| Compound | Space group | System | Method | Result | expt. |
|---|---|---|---|---|---|
| chromium boride (CrB2) | P63/mmc, no. 194 | - | MACE-MPA-0 (machine-learned potential) | ΔE_f -0.40 eV/atom | CrB2 (P6/mmm): formation enthalpy -30 kcal/mol, or -0.434 eV/atom (298 K) |
| WSeTe | - | two-dimensional (2D) nanosheet, uniaxial ε = +2.25% along the shortest lattice translation | Stillinger-Weber (force field) | strain energy E_s 5.333 meV atom⁻¹; σ_2D (uniaxial, tensile positive) 2.215 N/m | - |